First-principles data

hexagonal Mg₃Y₃CuGe₂(101̄0) surface (P6̄2m, no. 189), t_film = 6.2 Å by PET-MAD-S 1.6 (machine-learned potential) => surface formation energy 1.3 J/m2
MgCoAs (Pnma), (010) surface, 5.9 Å film by DFT-LDA (remark: doubtful: it includes the strain energy of another functional's geometry) => surface formation energy 1.4 J/m2
orthorhombic AgCoF₄(010) surface (Cmmm, no. 65), t_film = 14.5 Å by DFT (PBEsol) (remark: not the ground state) => surface formation energy 0.2 J/m2
rhombohedral YInSe₃(112̄0) surface (R3c, no. 161), t_film = 14.1 Å by DFT (r2SCAN) (remark: doubtful: it includes the strain energy of another functional's geometry) => surface formation energy 0.5 J/m2
Sc4Au3In (R-3m), (11-20) surface, 7.2 Å film by DFT (PBEsol) => surface formation energy 1.2 J/m2
hexagonal ScPdGa(112̄0) surface (P6̄m2, no. 187), t_film = 8.7 Å by MACE-MPA-0 (machine-learned potential) => surface formation energy 1.3 J/m2
CaLa2Cu3 (P4/mmm), (110) surface, 10.0 Å film by DFT (PBEsol) => surface formation energy 0.8 J/m2
orthorhombic Ti₅VGa₆(001) surface (Immm, no. 71), t_film = 17.5 Å by PET-OMat-S (machine-learned potential) => surface formation energy 1.3 J/m2